First-principles data

[ωB97M-V/SMD//B3LYP-D4 with no outer waters] aqueous [Ni(H2P2O7)(H2O)5], octahedral, triplet, ligand bound by 1 phosphoryl O, protonated at phosphoryl O ×2; ligand, in any protonation state: pyrophosphate: Wiberg bond order from Ni to the ligand's phosphoryl O = 0.18, lowest Wiberg bond order from Ni to water = 0.16, highest Wiberg bond order from Ni to water = 0.17